HSE06 on r2SCAN geometries gives a Ga atom (neighbours O at 1.82, 1.87 and 1.91 Å; H at 1.55 Å; nearest metal Ga at 3.12 Å; 1.55 Å from the defect) at an O vacancy holding one H (charge -1; as H on metal; the missing O was bonded to 1 In, 1 Ga and 2 Zn; nearest metals Ga at 1.9 Å, Zn at 2.4 Å, Zn at 2.5 Å, In at 2.9 Å and Ga at 3.4 Å) in non-crystalline InGaZnO4 formed by cooling at 270 kelvin per picosecond (remark: such values missed their lab check; a learned potential made the glass; it may ionize in a larger cell; metals trap two of the electrons, and in HSE06 such forms are almost never as stable as charge +1; the sign means little, as η is near 1) a ⁷¹Ga C_Q of -24.8 MHz and an electric field gradient asymmetry parameter of 0.99.